First-principles data

With DFT (r2SCAN), we obtain for orthorhombic SrMgS<sub>2</sub> in Pmmn, No. 59 a transverse wave speed c<sub>T</sub> in a polycrystalline solid of 3.120 km s⁻¹ and a Debye temperature from elastic constants of 361.9 K.

With DFT-PBEsol, we obtain for triclinic Cs<sub>2</sub>H<sub>2</sub>SSe in P-1, No. 2 a strong-absorption onset (α = 10 μm⁻¹) of 3.663 eV, a reflectivity at 589 nm of 10.65 %, a n(589 nm) of 1.969, a k at 589 nm of 0.000, a n(193 nm) of 2.173 and a k at 193 nm of 0.735.

With LMBJ, we obtain for CdSnMg2O4 in Pmm2 a calculated bandgap of 1.50 eV.

Calculations on trigonal ScNb<sub>3</sub>C<sub>2</sub>P<sub>2</sub> in P3m1, No. 156 (-0.5% strain applied along the [1-100] axis) with hybrid DFT (HSE06) yield a calculated bandgap of 0.00 eV.